Calculated properties

compound & space group & system & method & remark & result \\
\hline
wurtzite zinc oxide & P6_3mc & In–N complex (In_Zn–N_O), global-minimum configuration found for each charge state & HSEsol & not checked against measurements & relaxation volume in charge state 0 7.4 Å³; slope of the defect formation energy versus biaxial strain in the (001) plane (tensile positive) for charge state 0 -82 meV/%; strain derivative of the defect formation energy under uniaxial tension along [100], charge state 0 -22 meV/% \\
zirconium nitride (ZrN) & Fm-3m & V_N–O complex, O coordinated by 6 Zr & r²SCAN & rough, from a coarse k-mesh & relaxation volume 0.2 Å³ \\
β-Ga2O3 & C2/m & N on O's site next to interstitial Ga, in its lowest form at each charge & HSE & not checked against measurements & relaxation volume in charge state +2 with the Fermi level at the valence band maximum 16.8 Å³; Ω_rel for q = +2 with EF at the conduction-band minimum 31.6 Å³; change in formation energy per unit tensile biaxial strain in the (001) plane for charge state +2 with the Fermi level at the valence band maximum -232 meV/%; ∂E_form/∂ε for [100] uniaxial loading with free lateral relaxation, tensile strain positive, charge +2, Fermi energy at the VBM -115 meV/% \\
monoclinic zirconia & P2_1/c & Ca–vacancy complex (Ca_Zr–Va_O), global-minimum configuration found for each charge state & HSE & not checked against measurements & relaxation volume in charge state -1 with the Fermi level at the valence band maximum 4.8 Å³; Ω_rel for q = -1 with EF at the conduction-band minimum 5.4 Å³ \\
BAs & F-43m & N on As's site at the coherent twin boundary on (111), a rotation twin, charge 0 & r2SCAN (VASP) & - & defect relaxation volume away from the fault, in the bulk-like region -18.2 Å³ \\
cubic scandium oxide & - & P interstitial defect (P_i), at the energy minimum of the migration path & HSE & a rival form or path lies close; not checked against measurements & relaxation volume in charge state -1 with the Fermi level at the valence band maximum 17.9 Å³; Ω_rel for q = -1 with EF at the conduction-band minimum 16.6 Å³ \\
magnesium oxide (MgO) & Fm-3m & Li–N complex (Li_Mg–N_O), global-minimum configuration found for each charge state & DD-r2SCAN & not checked against measurements & relaxation volume in charge state 0 2.9 Å³ \\
cubic yttrium oxide & Ia-3 & Ca–Si complex (Ca_Y–Si_Y), global-minimum configuration found for each charge state & HSE & the pair may not be bound; not checked against measurements & relaxation volume in charge state -2 with the Fermi level at the valence band maximum 4.3 Å³; Ω_rel for q = -2 with EF at the conduction-band minimum -5.0 Å³; min. slope of formation energy vs. (001) biaxial tensile strain across orientational variants of the defect, q = -2, EF = VBM -64 meV/%; biaxial strain coefficient of the defect formation energy ((001) plane, tensile positive), highest value over all orientations, charge state -2, Fermi energy at the valence-band edge -26 meV/%; strain sensitivity of the defect formation energy under [110] uniaxial tensile stress, signed minimum over orientations (q = -2, Fermi level at VBM) -88 meV/%; upper limit over orientations of the formation energy vs. tensile strain slope, uniaxial stress along [110], charge -2, Fermi energy at the valence band edge 62 meV/% \\
theta-alumina & - & Pt interstitial defect (Pt_i), at the energy minimum of the migration path & GGA-PBEsol & not checked against measurements & relaxation volume in charge state 0 19.4 Å³ \\
wurtzite gallium nitride & - & Zn–F complex (Zn_Ga–F_i), global-minimum configuration found for each charge state & r²SCAN & not checked against measurements & relaxation volume in charge state 0 11.5 Å³; slope of the defect formation energy versus biaxial strain in the (001) plane (tensile positive) for charge state 0 -255 meV/%; strain derivative of the defect formation energy for uniaxial stress along [100] (tensile strain positive), charge state 0, minimum over defect orientations -133 meV/%; strain derivative of the defect formation energy for uniaxial stress along [100] (tensile strain positive), charge state 0, maximum over defect orientations -36 meV/% \\
titanium monosilicide (TiSi) & Pnma & migration of the Br interstitial, at the rate-limiting saddle point for three-dimensional migration, Br adjacent to 6 Ti and 4 Si, host Si shifted off the lattice sites, while at equilibrium Br replaces one Si and pushes it out & r²SCAN & rough, from a coarse k-mesh & relaxation volume 32.6 Å³ \\
rutile tin dioxide & - & N–Ta complex (N_O–Ta_Sn), global-minimum configuration found for each charge state & HSE & not checked against measurements & relaxation volume in charge state 0 -0.1 Å³; slope of the defect formation energy versus biaxial strain in the (001) plane (tensile positive) for charge state 0 -8 meV/%; strain derivative of the defect formation energy under uniaxial tension along [100], charge state 0 -2 meV/% \\
polar orthorhombic hafnium oxide & Pca2_1 & Sc–Ta complex (Sc_Hf–Ta_Hf), global-minimum configuration found for each charge state & r²SCAN & not checked against measurements & relaxation volume in charge state 0 -2.7 Å³; slope of the defect formation energy versus biaxial strain in the (001) plane (tensile positive) for charge state 0 59 meV/%; strain derivative of the defect formation energy under uniaxial tension along [100], charge state 0 15 meV/% \\
wurtzite AlN & P63mc & Ge on Al's site next to Ge on Al's site, in its lowest form at each charge & DD-r2SCAN & not checked against measurements & relaxation volume in charge state 0 8.7 Å³; slope of the defect formation energy versus biaxial strain in the (001) plane (tensile positive) for charge state 0 -21 meV/%; strain derivative of the defect formation energy for uniaxial stress along [100] (tensile strain positive), charge state 0, minimum over defect orientations -12 meV/%; strain derivative of the defect formation energy for uniaxial stress along [100] (tensile strain positive), charge state 0, maximum over defect orientations 1 meV/% \\
4H-silicon carbide & P6_3mc & B–Mg complex (B_C–Mg_Si), global-minimum configuration found for each charge state & HSE & the pair may not be bound; not checked against measurements & relaxation volume in charge state -3 with the Fermi level at the valence band maximum 13.3 Å³; Ω_rel for q = -3 with EF at the conduction-band minimum 12.1 Å³; change in formation energy per unit tensile biaxial strain in the (001) plane for charge state -3 with the Fermi level at the valence band maximum -309 meV/%; ∂E_form/∂ε for [100] uniaxial loading with free lateral relaxation, tensile strain positive, charge -3, Fermi energy at the VBM -122 meV/% \\
germanium (Ge) & Fd-3m & Ge interstitial at the perfect screw (0°) dislocation, Burgers vector 1/2⟨110⟩, line along ⟨110⟩, core structure: glide set, reconstructed with a double period, one defect per 16.1 Å of line & r²SCAN & - & relaxation volume in the bulk, charge state 0 23.7 Å³ \\
zircon (ZrSiO4) & - & P–vacancy complex (P_Si–Va_Si), global-minimum configuration found for each charge state & DD-r2SCAN & not checked against measurements & relaxation volume in charge state 0 4.0 Å³ \\
ZB gallium arsenide & - & S–Zn complex (S_As–Zn_Ga), global-minimum configuration found for each charge state & DD-r2SCAN & - & relaxation volume in charge state 0 -4.6 Å³; slope of the defect formation energy versus biaxial strain in the (001) plane (tensile positive) for charge state 0 25 meV/%; strain derivative of the defect formation energy under uniaxial tension along [110], charge state 0 12 meV/% \\
cubic indium phosphide & F-43m & Fe–vacancy complex (Fe_In–Va_In), at the energy minimum of the migration path & GGA-PBEsol & a rival form or path lies close; the same calculation in r2SCAN missed its lab check & relaxation volume in charge state -3 with the Fermi level at the valence band maximum -38.9 Å³; Ω_rel for q = -3 with EF at the conduction-band minimum -77.4 Å³ \\
ordered Hf0.5Zr0.5O2 & Pc & Al–Ta complex (Al_Zr–Ta_Hf), ordered phase of the alloy, minimum-energy defect configuration at each q & DD-r2SCAN & not checked against measurements & relaxation volume in charge state 0 -6.6 Å³; slope of the defect formation energy versus biaxial strain in the (001) plane (tensile positive) for charge state 0 128 meV/%; strain derivative of the defect formation energy under uniaxial tension along [100], charge state 0 -11 meV/% \\
pentatungsten trisilicide (W5Si3) & I4/mcm & N–vacancy complex (N_i–Va_W), vacancy on the 16k W site, in a hole beside the vacant site & r²SCAN & - & point-defect relaxation volume from a 192-site supercell calculation 1.3 Å³; nearest defect atom–Si distance 1.78 Å; distance from the N defect atom to the center of the vacant site 2.06 Å; Bader charge of the N defect atom -2.13 e \\